DFT results

At the DFT-r2SCAN level, wurtzite Al0.75Sc0.25N with Zn on 8.33% of the cation sites and Zr on 8.33% of the cation sites (stress-free, one quasi-random Al28Sc12Zr4Zn4N48 cell) shows a longitudinal wave velocity along the c axis at constant electric displacement of 8.24 km/s.
According to r2SCAN + transition-state theory with r2SCAN vibrations, the Al adatom on Al-terminated θ-CuAl2(001) (ideal cut, lowest-energy termination) (remark: this method missed its lab check on pure metals' adatoms) has a log10 D<sub>defect</sub> (cm²/s) at 300 °C of -5.1, a log₁₀ δD (surface mass transport, cm³/s, 100 °C, stoichiometric) of -21.7, a log₁₀ δD (surface mass transport, cm³/s, 300 °C, stoichiometric) of -17.2 and a log₁₀ δD (surface mass transport, cm³/s, 400 °C, stoichiometric) of -16.0.
According to r2SCAN ΔSCF on r2SCAN+rVV10 geometries, a P atom (bonded to 5 F, and to O of the surface) of intact adsorbed PF5 on silanol-terminated SiO<sub>2</sub> (α-cristobalite, (101) face) with 4.9 single ≡Si–OH sites per nm² (coverage 0.61 × 10¹⁴ cm⁻²) (remark: not checked against measurements; at best metastable, as a reacted form is lower) has a P 2p3/2 chemical shift referenced to the phosphorus atom bonded to 5 F in the free PF<sub>5</sub> molecule of -1.89 eV, a P 2p3/2 BE shift, initial-state part (reference: P bonded to 5 F in gas-phase PF<sub>5</sub>) of -0.73 eV and a P 2p3/2 core-level shift minus its initial-state part, relative to P bonded to 5 F in gas-phase PF<sub>5</sub> of -1.16 eV.
According to DFT-r2SCAN, the 180° (010) wall between ferroelectric domains of Pca21 orthorhombic ZrO<sub>2</sub> (with the tetragonal pattern reversed and the polar layers in register, which is locally Pbca, strained across the polar axis by 0% along a and -1.5% along b) (remark: not checked against measurements) has a DW energy of -29.3 mJ/m², an areal energy barrier for the whole domain wall to move by one step, oxygen not leaving its cation tetrahedron of 486.0 mJ/m² and a polarisation change across the wall, with oxygen remaining in its cation tetrahedron of 109.1 μC/cm².